With r²SCAN, we obtain for Y₂RhPt₉ (space group #123) a ⟨q_Bader⟩(Y) of 1.80 e, a ⟨q_Bader⟩(Rh) of 0.33 e and a ⟨q_Bader⟩(Pt) of -0.44 e.